When the [GeOCl(OH)]²⁻ dianion in the aqueous phase (singlet trigonal-pyramidal species) is calculated with ωB97M-V/SMD//B3LYP-D4 with no outer waters, the Ge partial atomic charge (IAO) is 0.63 e, the Knizia IAO charge on the ligated Cl atom is -0.80 e, the IAO atomic charge of the oxido ligand is -1.24 e, the IAO charge on the hydroxide ligand is -0.60 e and the net atomic charge of the most positive H from IAO population analysis is 0.370 e.